Computed values

With DD-PBE0 on HSE06 geometries, we obtain for a Co-on-B substitution in c-BN (charge -1, spin 3/2, about Td symmetry, nucleus: Co with 4 N at 1.82 Å, part of the defect and with the most spin) (remark: transition-metal guests' couplings missed their lab check; the orbital term is left out, and may be large) an A_iso(⁵⁹Co) of -94.3 MHz and a ⁵⁹Co anisotropic HFCC T (A_∥ = a_iso + 2T) of 0.00 MHz.